According to r2SCAN+rVV10, (H3O)NH4Ge2I6 [R3] has a G of 5 GPa and a Young's modulus of elasticity of 12 GPa.
According to DFT (PBEsol), CaTi4Sn3O12 [P-1] has a G of 34 GPa and a Young's modulus of elasticity of 83 GPa.
According to r2SCAN+rVV10, 2H-SiC [P63mc] has a G of 201 GPa and a Young's modulus of elasticity of 467 GPa. Experiment gives SiC (phase not stated) a shear modulus of 186 GPa. Experiment gives SiC (α, P63mc) a Young's modulus of 466 GPa (ceramic, sintered, Hexoloy).
At the r2SCAN+rVV10 level, CsSiB2 [I4/mmm] shows a G of 21 GPa and a Young's modulus of elasticity of 54 GPa.
According to r2SCAN meta-GGA, Ca6Hf13N19 [R-3] has a G of 161 GPa and a Young's modulus of elasticity of 386 GPa.
At the r2SCAN+rVV10 level, HfSiSe [I4/mmm] shows a G of 55 GPa and a Young's modulus of elasticity of 127 GPa.
At the r2SCAN meta-GGA level, PaZrC2 [R-3m] shows a G of 127 GPa and a Young's modulus of elasticity of 316 GPa.
According to r2SCAN+rVV10, WCoP [Pnma] has a G of 132 GPa and a Young's modulus of elasticity of 346 GPa.